Calculations on the reaction Mo(NtBu)2(NMe2)2 → Mo(NtBu)2(NMe2)* + NMe2* (Mo(NtBu)2(NMe2)2 = bis(tert-butylimido)bis(dimethylamido)molybdenum) at a full inhibitor layer of ethanol (bound by EtOH → C2H5O* + ½ H2; 6.7 per nm²), less one molecule per cell, on clean W(110) (supercell area 1.48 nm², p_gas = 10 Pa) with transition-state theory on r2SCAN+rVV10 (remark: not checked against measurements; a product has no bond to the surface, and might desorb; its electronic state is in doubt; the product can fall back, so it assumes a further step that takes 1 s; the reference layer relaxed to a lower form; with estimated vibrations) yield a log10 of the site-normalized net reaction rate in s⁻¹ at 150 °C, with competing channels neglected of -30.2, a log10 of the site-normalized net reaction rate in s⁻¹ at 250 °C, with competing channels neglected of -25.8 and a log10 of the site-normalized net reaction rate in s⁻¹ at 350 °C, with competing channels neglected of -24.0.
With transition-state theory on HSE06-D3(BJ)//r2SCAN+rVV10, we obtain for the reaction [C2H3O2]* + Mo(NtBu)2(NMe2)2 → NMe2* + [C2H3O2]Mo(NtBu)2(NMe2) (Mo(NtBu)2(NMe2)2 = bis(tert-butylimido)bis(dimethylamido)molybdenum) at a full inhibitor layer of acetic acid (bound by AcOH + OH* → C2H3O2* + H2O; 3.4 per nm²) on a-SiO2 (4.1 OH/nm²) (supercell area 1.45 nm², p_gas = 10 Pa) (remark: not checked against measurements; from a constrained structure, not a true saddle; one patch of a glass that a learned potential made; the slab has a lower form; with estimated vibrations) a log10 of the site-normalized net reaction rate in s⁻¹ at 150 °C, with competing channels neglected of -11.5, a log10 of the site-normalized net reaction rate in s⁻¹ at 250 °C, with competing channels neglected of -10.1 and a log10 of the site-normalized net reaction rate in s⁻¹ at 350 °C, with competing channels neglected of -9.2.
With transition-state theory on optB88-vdW//r2SCAN+rVV10, we obtain for the reaction C4H10N* → C4H9N + H* at a full inhibitor layer of butylamine (bound by BuNH2 → C4H10N* + ½ H2; 6.1 per nm²) on clean Cu(111) (in-plane cell area 1.48 nm²) (remark: r2SCAN+rVV10 missed its lab check on layers' densities and losses) a log10 of the site-normalized net reaction rate in s⁻¹ at 150 °C, with competing channels neglected of 1.1, a log10 of the site-normalized net reaction rate in s⁻¹ at 250 °C, with competing channels neglected of 3.5, a log10 of the site-normalized net reaction rate in s⁻¹ at 350 °C, with competing channels neglected of 5.1 and a log10 of the site-normalized net reaction rate in s⁻¹ at 450 °C, with competing channels neglected of 6.2.
Calculations on the reaction Ru(tmm)(CO)3 → Ru(tmm)(CO)2* + CO (Ru(tmm)(CO)3 = tricarbonyl(trimethylenemethane)ruthenium) on a-Si2N2O surface with 1.7 NH2 nm⁻², 3.4 OH nm⁻² and 3.4 NH nm⁻² (supercell area 1.18 nm², p_gas = 10 Pa) with transition-state theory on HSE06-D3(BJ)//r2SCAN+rVV10 (remark: r2SCAN+rVV10 missed its lab check on sticking probabilities; its edge-sharing tetrahedra may be unusually reactive; one patch of a glass that a learned potential made; the slab has a lower form; with estimated vibrations) yield a log10 of the site-normalized net reaction rate in s⁻¹ at 150 °C, with competing channels neglected of -12.0, a log10 of the site-normalized net reaction rate in s⁻¹ at 250 °C, with competing channels neglected of -9.7, a log10 of the site-normalized net reaction rate in s⁻¹ at 350 °C, with competing channels neglected of -8.1 and a log10 of the site-normalized net reaction rate in s⁻¹ at 450 °C, with competing channels neglected of -7.0.
With transition-state theory on r2SCAN+rVV10, we obtain for the reaction SiH2(NEt2)2 → C8H21N2Si* + H* (by C-H scission; SiH2(NEt2)2 = bis(diethylamino)silane) at a full inhibitor layer of aniline (bound by aniline → C6H6N* + ½ H2; 2.6 per nm²) on clean Mo(110) (supercell area 1.54 nm², p_gas = 10 Pa) (remark: not checked against measurements; assumes that the H is carried off; with estimated vibrations) a log10 of the site-normalized net reaction rate in s⁻¹ at 150 °C, with competing channels neglected of -24.6, a log10 of the site-normalized net reaction rate in s⁻¹ at 250 °C, with competing channels neglected of -20.6 and a log10 of the site-normalized net reaction rate in s⁻¹ at 350 °C, with competing channels neglected of -17.8.
With transition-state theory on r2SCAN+rVV10, we obtain for the reaction W(CO)6 → W(CO)5* + CO on non-crystalline Si3N4 with 4.3 surface NH2 and 4.3 surface NH per square nanometer (supercell area 1.16 nm², p_gas = 10 Pa) (remark: this method missed its lab check on sticking probabilities; its edge-sharing tetrahedra may be unusually reactive; one patch of a glass that a learned potential made; the slab has a lower form; with estimated vibrations) a log10 of the site-normalized net reaction rate in s⁻¹ at 150 °C, with competing channels neglected of -9.9, a log10 of the site-normalized net reaction rate in s⁻¹ at 250 °C, with competing channels neglected of -8.1, a log10 of the site-normalized net reaction rate in s⁻¹ at 350 °C, with competing channels neglected of -6.9 and a log10 of the site-normalized net reaction rate in s⁻¹ at 450 °C, with competing channels neglected of -6.0.
Calculations on the reaction O-H* + MoCl5 → O-MoCl4* + HCl at a full inhibitor layer of ethanethiol (bound by EtSH + OH* → C2H5S* + H2O; 4.5 per nm²), less one molecule per cell, on a-Al2O3 (7.2 OH/nm²) (supercell area 1.11 nm², p_gas = 10 Pa) with transition-state theory on r2SCAN+rVV10 (remark: not checked against measurements; one patch of a glass that a learned potential made; the slab has a lower form; with estimated vibrations) yield a log10 of the site-normalized net reaction rate in s⁻¹ at 250 °C, with competing channels neglected of 4.1, a log10 of the site-normalized net reaction rate in s⁻¹ at 400 °C, with competing channels neglected of 3.5 and a log10 of the site-normalized net reaction rate in s⁻¹ at 550 °C, with competing channels neglected of 2.7.
With transition-state theory on rev-vdW-DF2//r2SCAN+rVV10, we obtain for the reaction Ru(EtCp)2 → C14H17Ru* + H* (by C-H scission; Ru(EtCp)2 = bis(ethylcyclopentadienyl)ruthenium) at a full inhibitor layer of butylphosphonic acid (bound by BuPO3H2 → PC4H10O3* + ½ H2; 5.7 per nm²), less one molecule per cell, on clean Ru(0001) (supercell area 1.57 nm², p_gas = 10 Pa) (remark: not checked against measurements; assumes that the H is carried off; the reference layer relaxed to a lower form; with estimated vibrations) a log10 of the site-normalized net reaction rate in s⁻¹ at 150 °C, with competing channels neglected of -18.1, a log10 of the site-normalized net reaction rate in s⁻¹ at 250 °C, with competing channels neglected of -15.0 and a log10 of the site-normalized net reaction rate in s⁻¹ at 350 °C, with competing channels neglected of -13.0.
Calculations on the reaction [C6H6N]* + MoCl5 → Cl* + [C6H6N]MoCl4 at a full inhibitor layer of aniline (bound by aniline + OH* → C6H6N* + H2O; 2.7 per nm²) on a-MoO3 surface (4.1 OH nm⁻²) representing the native oxide of molybdenum (supercell area 1.46 nm², p_gas = 10 Pa) with transition-state theory on HSE06-D3(BJ)//r2SCAN+rVV10 (remark: not checked against measurements; a structure isn't fully relaxed; from a constrained structure, not a true saddle; one patch of a glass that a learned potential made; with estimated vibrations) yield a log10 of the site-normalized net reaction rate in s⁻¹ at 250 °C, with competing channels neglected of -11.6, a log10 of the site-normalized net reaction rate in s⁻¹ at 400 °C, with competing channels neglected of -9.1 and a log10 of the site-normalized net reaction rate in s⁻¹ at 550 °C, with competing channels neglected of -7.5.
Calculations on the reaction HfCl4 → HfCl3* + Cl* at a full inhibitor layer of butanal (bound by butanal → C4H7O* + H*; 3.8 per nm²), less one molecule per cell, on bare TiSi2(001) in the C54 phase (supercell area 1.57 nm², p_gas = 10 Pa) with transition-state theory on optB88-vdW//r2SCAN+rVV10 (remark: not checked against measurements; other bonds change too; the inhibitors move aside, over an unknown barrier; the product can fall back, so it assumes a further step that takes 1 s; the slab has a lower form; with estimated vibrations) yield a log10 of the site-normalized net reaction rate in s⁻¹ at 150 °C, with competing channels neglected of 4.1, a log10 of the site-normalized net reaction rate in s⁻¹ at 250 °C, with competing channels neglected of 3.8 and a log10 of the site-normalized net reaction rate in s⁻¹ at 350 °C, with competing channels neglected of 3.0.
With transition-state theory on r2SCAN+rVV10, we obtain for the reaction Ru(dmbd)(CO)3 → Ru(CO)3* + dmbd* (Ru(dmbd)(CO)3 = tricarbonyl(2,3-dimethylbutadiene)ruthenium) at a full inhibitor layer of butanethiol (bound by BuSH → C4H9S* + ½ H2; 5.6 per nm²), less one molecule per cell, on bare TiN(100) (1.78 nm² cell, gas at 10 Pa) (remark: not checked against measurements; from a constrained structure, not a true saddle; its electronic state is in doubt; the final products' energy is unknown; the inhibitors move aside, over an unknown barrier; the reference layer relaxed to a lower form; with estimated vibrations) a log10 of the site-normalized net reaction rate in s⁻¹ at 150 °C, with competing channels neglected of -54.6, a log10 of the site-normalized net reaction rate in s⁻¹ at 250 °C, with competing channels neglected of -44.8 and a log10 of the site-normalized net reaction rate in s⁻¹ at 350 °C, with competing channels neglected of -38.2.
Calculations on the reaction C5H14NSi* + H2O → SiMe3(NMe2) + OH* at a full inhibitor layer of (dimethylamino)trimethylsilane (bound by SiMe3(NMe2) → SiC5H14N* + ½ H2; 1.8 per nm²) on clean Pt(111) (supercell area 1.67 nm², p_gas = 10 Pa) with transition-state theory on optB88-vdW//r2SCAN+rVV10 (remark: r2SCAN+rVV10 missed its lab check on layers' densities and losses; the loss may only thin the layer) yield a log10 of the site-normalized net reaction rate in s⁻¹ at 150 °C, with competing channels neglected of -12.4, a log10 of the site-normalized net reaction rate in s⁻¹ at 250 °C, with competing channels neglected of -9.9, a log10 of the site-normalized net reaction rate in s⁻¹ at 350 °C, with competing channels neglected of -8.2 and a log10 of the site-normalized net reaction rate in s⁻¹ at 450 °C, with competing channels neglected of -6.9.
Calculations on the reaction Mo(CO)6 → Mo(CO)5* + CO on 2×1 reconstruction of the Si0.5Ge0.5 (100) surface terminated with one hydrogen per dimerized atom (supercell area 1.22 nm², p_gas = 10 Pa) with transition-state theory on rev-vdW-DF2//r2SCAN+rVV10 (remark: this method missed its lab check on sticking probabilities; one random arrangement of the alloy) yield a log10 of the site-normalized net reaction rate in s⁻¹ at 150 °C, with competing channels neglected of -11.7, a log10 of the site-normalized net reaction rate in s⁻¹ at 250 °C, with competing channels neglected of -9.3, a log10 of the site-normalized net reaction rate in s⁻¹ at 350 °C, with competing channels neglected of -7.7 and a log10 of the site-normalized net reaction rate in s⁻¹ at 450 °C, with competing channels neglected of -6.4.
Calculations on the reaction O-H* + MoO2Cl2 → O-MoO2Cl* + HCl at a full inhibitor layer of aniline (bound by aniline + OH* → C6H6N* + H2O; 4.2 per nm²) on amorphous HfO2 with 6.7 OH per nm² (1.19 nm² cell, gas at 10 Pa) with transition-state theory on optB88-vdW//r2SCAN+rVV10 (remark: not checked against measurements; an unconfirmed saddle; one patch of a glass that a learned potential made; with estimated vibrations) yield a log10 of the site-normalized net reaction rate in s⁻¹ at 250 °C, with competing channels neglected of -2.4, a log10 of the site-normalized net reaction rate in s⁻¹ at 400 °C, with competing channels neglected of -2.3 and a log10 of the site-normalized net reaction rate in s⁻¹ at 550 °C, with competing channels neglected of -2.2.
Calculations on the reaction MoCp2H2 → MoH(C5H5)2* + H* (MoCp2H2 = bis(cyclopentadienyl)dihydridomolybdenum) on a-TiO2 (4.1 OH/nm²) (supercell area 1.46 nm², p_gas = 10 Pa) with transition-state theory on r2SCAN+rVV10 (remark: this method missed its lab check on sticking probabilities; one patch of a glass that a learned potential made; the product can fall back, so it assumes a further step that takes 1 s; with estimated vibrations) yield a log10 of the site-normalized net reaction rate in s⁻¹ at 150 °C, with competing channels neglected of -14.9, a log10 of the site-normalized net reaction rate in s⁻¹ at 250 °C, with competing channels neglected of -13.4, a log10 of the site-normalized net reaction rate in s⁻¹ at 350 °C, with competing channels neglected of -13.2 and a log10 of the site-normalized net reaction rate in s⁻¹ at 450 °C, with competing channels neglected of -13.1.